Simulation summary

formula; case; method; remark; common logarithm of the transition-state theory (TST) rate per bond per second in 1 molar etchant at 80 °C
Ge-Ge scission by OH⁻(aq) (Ge model cluster: Ge(GeH3)(OH)2-GeH3); no further explicit waters, etchant at 1 mol/L, associative path; PBE0-D3(BJ)/SMD//B3LYP-D4; "this method missed its lab check; the change with temperature is unreliable; with so few waters the barrier may be far off; ωB97M-V's barriers for Ge and SiGe are far above those from measured etch rates"; 5.1